Compound; Space group; Functional; Remark; Net magnetic moment [μB per atom]
Al8Fe7; C2221; DFT-PBEsol; -; 0.81
Ca2Gd2O5; P63/mmc; DFT-r2SCAN; -; 0.00
Si5Sn29; F-43m; DFT-r2SCAN; -; 0.00
cubic BN; -; DFT-PBEsol; -; 0.00
Fe11O16; Pm; r²SCAN+U; -; 0.89
Mg5P2Si; P-1; r²SCAN+rVV10; -; 0.00
Mn3ScSi; P4/nmm; DFT-r2SCAN; -; 0.00
Li2Pd; Fm-3m; DFT-r2SCAN; -; 0.00
BaF7LaMn; P212121; r²SCAN+U; the magnetic order is undecided; 0.50
FNSSrZr; Amm2; DFT-r2SCAN; -; 0.00
Dy2Eu3Si3; I4/mcm; DFT-r2SCAN; "4f moments left out; the magnetic order is undecided"; 2.65
As2Ca3Mg2S2; R3m; DFT-r2SCAN; -; 0.00
Rh2S5Zr; P3; r²SCAN+rVV10; -; 0.00
BaMnSbSe4; C2/m; DFT-r2SCAN; -; 0.00
KSb; P21/c; DFT-r2SCAN; -; 0.00
HfNi3O5; P3; r²SCAN+U; -; 0.00
Ca2Cu5N3; Pmm2; DFT-r2SCAN; -; 0.00
Mn2WF7; C2; r²SCAN+U; -; 0.00
B2O2S; P1; r²SCAN+rVV10; -; 0.00
Bi2O6S; C2/c; r²SCAN+rVV10; -; 0.00
Cu6InP3; P4/nmm; r²SCAN+rVV10; -; 0.00
Br4Cl2K2Mn; C2/m; r²SCAN+U+rVV10; -; 0.00
Al2LaV; Pmmn; DFT-r2SCAN; -; 0.00
CPt4Ta3; P4mm; DFT-r2SCAN; -; 0.00